## barium platinum silicide BaPtSi$_3$ [I4mm], (100) surface, 4.4-Å-thick slab
DFT-PBEsol results
work function Φ: 3.53 eV

## (001)-oriented Ge1 Si1 Ti1 surface [C2/c], 8.6-Å-thick slab
DFT-r2SCAN results
work function Φ: 3.83 eV

## (111)-oriented fcc Sn surface, 8.2-Å-thick slab
DFT-PBE results
work function Φ: 3.62 eV
experiment: Sn (I41/amd): work function = 4.39 eV (approximate, photoelectric threshold)

## strontium silver copper silicide SrAgCuSi [R3m], (11$\bar{2}$0) surface, 8.4-Å-thick slab
DFT (LDA) results
work function Φ: 3.82 eV

## β-MoSi2 [P6222], (0001) surface, 11.0 Å film
DFT-HSE06 results
work function Φ: 4.17 eV
experiment: MoSi2 (I4/mmm): work function = 4.73 eV

## scandium aluminum nitride Sc$_2$AlN$_3$ [C2/c], (010) surface, 4.6-Å-thick slab
RPBE results
work function Φ: 3.13 eV

## Sn2GeTe6, sheet
DFT-PBEsol results
work function Φ: 5.01 eV

## Mo1 Re1 S2 Te2 [Cm], two-dimensional structure, 1-layer
PBE+D3(BJ) results
remark: doubtful
work function Φ: 4.02 eV

## Pt1 Se1 Te1 [P3m1], two-dimensional structure, 3L
DFT-PBE results
remark: doubtful
work function Φ: 5.15 eV

## MgPb [P4/mmm], (110) surface, 15.7 Å film
PW91 results
work function Φ: 3.82 eV

## lanthanum nickel iodide La$_2$Ni$_2$I [P$\bar{6}$m2], (11$\bar{2}$0) surface, 4.1-Å-thick slab
DFT-PBEsol results
work function Φ: 3.06 eV

## Co-Ni-Al compound CoNiAl$_2$ [Pmma], (100) surface, 6.1-Å-thick slab
DFT-r2SCAN results
work function Φ: 4.95 eV

## osmium ruthenium arsenide OsRuAs$_4$ [P2/m], (110) surface, 8.0-Å-thick slab
DFT-PBEsol results
work function Φ: 4.93 eV

## Li-Ir-Ga compound Li$_2$IrGa [F$\bar{4}$3m], (110) surface, 6.3-Å-thick slab
DFT-PBEsol results
work function Φ: 3.80 eV

## (10$\bar{1}$0)-oriented Cr1 Ge1 Te2 surface [P$\bar{3}$m1], 3.6-Å-thick slab
DFT (LDA) results
work function Φ: 5.00 eV

## potassium nickel selenide KNi$_2$Se$_2$ [I4/mmm], (100) surface, 7.7-Å-thick slab
WC results
work function Φ: 3.84 eV